Calculated properties

formula	symmetry	case	method	remark	result
thorium plutonium titanium nitride Th3PuTiN5	Imm2	-	DFT (r2SCAN)	the magnetic order is undecided	net spin moment 0.00 μB/atom
Ba5Cl10O8Si4	P-3m1	-	hybrid DFT (HSE06)	-	computed energy gap 5.65 eV
Zn15Ge	P-6m2	-	r2SCAN+rVV10	-	mass density 7.47 g cm⁻³; energy relative to competing phases 54 meV/atom; E_coh 1.78 eV/atom; density of states at the Fermi level 0.17 per eV per atom
lutetium cadmium selenide Lu2CdSe4	Imma	neutral vacant selenium site	r2SCAN+rVV10	-	total magnetic moment change ΔM upon vacancy formation 0.00 Bohr magnetons
K3BaMn2Al2O8	P-4	-	r2SCAN+U	-	volume per atom 15.1 A^3/atom
BCdInO4	Pnma	-	the study of doping limits (r2SCAN, against HSE06's band edges)	-	p-type pinning energy relative to the VBM 1.80 eV; EC − EF at the n-type doping limit 0.28 eV
B32FLi8Ti12	R-3m	-	DFT (r2SCAN)	-	volume per atom 9.3 A^3/atom
Sr3Sc2Si3O12	Ia-3d	-	hybrid DFT (HSE06)	-	computed energy gap 5.52 eV
cristobalite-type BO4P	I-4	-	DFT (r2SCAN)	-	computed min. direct gap 8.47 eV
tantalum niobium nitride Ta2NbN3	P-62m	-	DFT (r2SCAN)	-	ΔEf -1.36 eV/atom
CrB-type VB	Cmcm	-	DFT (r2SCAN)	-	phonon-limited resistivity at 300 K along the most conductive direction (r2SCAN) 8.84 micro-ohm cm; maximum-to-minimum directional resistivity ratio from the r²SCAN functional 1.52; phonon-limited resistivity at 77 K from the Ziman formula (r2SCAN) 0.36 micro-ohm cm; temperature coefficient of the phonon-limited resistivity at 300 K in r2SCAN 0.494 % per K; Drude relaxation time at 300 K (r2SCAN) 28.2 fs; unscreened plasma frequency ωp from the r²SCAN functional 4.15 eV
gallium tungsten nitride GaWN3	Cc	-	DFT (r2SCAN)	-	net spin moment 0.00 μB/atom